First-principles data

| Formula | Symmetry | Case | Theory | Mean atomic volume [Å3/atom] |
|---|---|---|---|---|
| ScZr3C | Pm-3m, cubic | - | LDA | 19 |
| La6TlIn3 | Pmm2 | - | GGA-PBEsol | 31 |
| CaPb4Se5 | I4/m, tetragonal | - | r²SCAN | 29 |
| Rh2ZnAl | Fm-3m, cubic | under uniaxial strain of +2% in the [001] direction | LDA | 13 |